First-principles data

tetragonal Rb2CaH4 (001) covered by rhombohedral NiS (11-20) by r²SCAN+rVV10 with HSE06 band edges (remark: this method failed a lab check: a barrier's change between two metals on one substrate) → Schottky barrier to the conduction band 3.33 eV, Schottky barrier to the valence band 1.09 eV
platinum substitution for nickel at the NiGe(001)/Ge(001) interface, areal density 1.03 × 10¹⁴ cm⁻² by r2SCAN meta-GGA (remark: the Fermi level reaches a band edge; an idealized interface; this method failed its lab check) → electron SBH 0.38 eV, Schottky barrier height for holes -0.03 eV
tetragonal CoPt (001) on L12 NbRh3 (100) by r²SCAN+rVV10 → interfacial work of separation 5.75 J/m², shortest distance across the interface 2.76 Å, contact potential difference (CPD) 0.33 eV
Ti0.7Si0.3O1.22N0.52 in contact with GaN by dielectric-dependent PBE0 (remark: a learned potential made the glass) → calculated E_g (insulator) 3.910 eV